DFT results

| crystal | space group | system | method | remark | smallest-magnitude principal component of A(⁸⁹Y) [MHz] | intermediate-magnitude principal component of A(⁸⁹Y) [MHz] | largest-magnitude principal component of A(⁸⁹Y) [MHz] |
|---|---|---|---|---|---|---|---|
| cubic O3Y2 | Ia-3 | defect pair of a zirconium atom occupying an yttrium lattice site and a fluorine atom occupying an oxygen lattice site, charge +1, spin 1/2, on the Y site with 6 O at a mean 2.28 Å, about C1 symmetry, nucleus: Y with 6 O at 2.24 to 2.33 Å, 3.62 Å from the atom with the most spin | HSE06 hybrid DFT | hardly checked against measurements for such a metal; the isotropic part lacks core polarization | -0.33 | -0.95 | -5.01 |